DFT results

Task: estimate the r²SCAN+rVV10 result for a Ti atom (in Br2HOTi; bonded to O and 2 Br, and to 2 O of the surface) of the adsorbed product of the step O-TiBr3* + H2O → O-TiBr2(OH)* + HBr (earlier: TiBr4 binds at O-H and loses Br as HBr) on hydroxylated anatase TiO2 (001) facet with 4.7 singly coordinated OH groups per nm² (adsorption density 0.78 nm⁻²) (remark: the real surface's full reconstruction is left out; the product may have lower forms).
Answer: bond length Ti-O 2.03 Å, bond length Ti-Br 2.36 Å, shortest bond length Ti-O (to the surface) 1.80 Å, longest bond length Ti-O (to the surface) 1.97 Å and height above the adsorbate-free surface's top heavy atom 0.8 Å